Computed values

[HSE06 on r2SCAN geometries] amorphous 3:2:1 indium-gallium-zinc oxide, O atom (bonded to 3 In and 1 Ga; 3.03 Å from the defect) at an O vacancy (charge 0; the missing O was bonded to 3 In and 1 Ga; nearest metals In at 1.9 Å, In at 2.1 Å, In at 2.4 Å, Ga at 2.4 Å and Ga at 3.7 Å) (remark: such values missed their lab check; a learned potential made the glass; it may ionize in a larger cell): ¹⁷O C_Q = -2.01 MHz
[LAK on r2SCAN geometries] amorphous oxide of In and Zn in the atomic ratio 2:1, O atom (bonded to 3 In and 1 Zn; 3.46 Å from the defect) at interstitial H (charge -1; as H on metal; nearest metals Zn at 1.8 Å, In at 1.9 Å, Zn at 2.3 Å, Zn at 2.9 Å and In at 3.5 Å) (remark: such values missed their lab check; a learned potential made the glass; usually not the lowest form at this charge): ¹⁷O C_Q = 1.34 MHz
[HSE06 on r2SCAN geometries] amorphous oxide of Ga and Zn in the atomic ratio 1:1, O atom (bonded to 2 Ga and 1 Zn; 3.13 Å from the defect) at interstitial H (charge -1; as a hydroxyl; nearest metals Ga at 2.5 Å, Zn at 2.6 Å, Zn at 2.8 Å, Zn at 2.8 Å and Ga at 3.1 Å) (remark: such values missed their lab check; a learned potential made the glass; metals trap two of the electrons; includes a lasting rearrangement of the glass): ¹⁷O C_Q = 5.46 MHz
[r2SCAN] InGaZnO4 in the amorphous phase, O atom (neighbours Ga at 1.84 Å (which has 4 O), Zn at 2.02 Å (4 O), In at 2.11 Å (5 O); 3.22 Å from the defect) at an O vacancy (charge +2; the missing O was bonded to 4 Zn; nearest metals Zn at 2.3 Å, Zn at 2.4 Å, Zn at 2.4 Å, Zn at 3.3 Å and Zn at 3.4 Å) (remark: such values missed their lab check; a learned potential made the glass): ¹⁷O C_Q = 4.01 MHz, EFG asymmetry parameter η = 0.50